Calculated properties

* SrAc2Te2Se (Immm): r2SCAN+rVV10 formation energy from the elements -1.9 eV per atom
* TiThO4 (No. 14): r2SCAN meta-GGA formation energy from the elements -3.7 eV per atom
* WNb2K2O9 (No. 156): r2SCAN meta-GGA formation energy from the elements -2.6 eV per atom
* ThAs2 (No. 62): r2SCAN meta-GGA formation energy from the elements -1.2 eV per atom
* Cu4SI2 (P21): r2SCAN+D4 formation energy from the elements -0.2 eV per atom
* TaRh2RbO6 (No. 148): r2SCAN meta-GGA formation energy from the elements -1.8 eV per atom
* Na5H5O4 (No. 8): r2SCAN meta-GGA formation energy from the elements -1.2 eV per atom
* Nb4Li2O11 (No. 161): r2SCAN meta-GGA formation energy from the elements -2.8 eV per atom
* HgNa2F2 (No. 139): r2SCAN+rVV10 formation energy from the elements -2.3 eV per atom
* B-Ta2O5: r2SCAN meta-GGA formation energy from the elements -3.1 eV per atom; vs experimental value: Ta2O5 (β): formation enthalpy = -489 kcal/mol (powder, 298.15 K, combustion bomb calorimetry)
* CaTe2Br (Cmcm): r2SCAN+rVV10 formation energy from the elements -1.3 eV per atom
* NaSi3BO8 (P-1): r2SCAN+rVV10 formation energy from the elements -2.9 eV per atom
* Li3Rh2 (I4/mmm): r2SCAN meta-GGA formation energy from the elements 0.3 eV per atom
* MoSrO2N (No. 51): r2SCAN meta-GGA formation energy from the elements -2.1 eV per atom
* Na5SbS4I2 (No. 38): r2SCAN+rVV10 formation energy from the elements -1.1 eV per atom
* BiLiO2 (No. 15): r2SCAN meta-GGA formation energy from the elements -1.6 eV per atom
* In2Nb3Li (No. 123): r2SCAN meta-GGA formation energy from the elements -0.2 eV per atom
* GaTa4C3 (No. 166): r2SCAN meta-GGA formation energy from the elements -0.6 eV per atom
* Chevrel phase Mo6HoS8: r2SCAN+rVV10 formation energy from the elements -1.1 eV per atom
* Pb6O(BO3)3F (Pbcm): r2SCAN meta-GGA formation energy from the elements -1.9 eV per atom
* SnNiMg2 (No. 216): r2SCAN+rVV10 formation energy from the elements 0.0 eV per atom
* MoAlLaO6 (No. 149): r2SCAN meta-GGA formation energy from the elements -2.9 eV per atom
* Ni3H4 (No. 221): r2SCAN meta-GGA formation energy from the elements 0.0 eV per atom
* Mn2Li7O6F3 (No. 12): r2SCAN+U formation energy from the elements -2.5 eV per atom